elementary step *CHNH2 → *CNH2 + *H over Sc/Si-terminated ScSi(010) (lattice parameters ordered c < a < b) / RPBE//rev-vdW-DF2 (remark: not checked against measurements; the program warned about an electronic state) / ΔE_r (each adsorbed species calculated separately): 0.04 eV
cubic zinc-blende GaN with 8.33% of the cations substituted by Sr and 8.33% by Sn, stress-free, Ga40Sr4Sn4N48 SQS supercell, one configuration / r²SCAN (remark: not checked against measurements) / total energy relative to the wurtzite structure: 16.5 meV per formula unit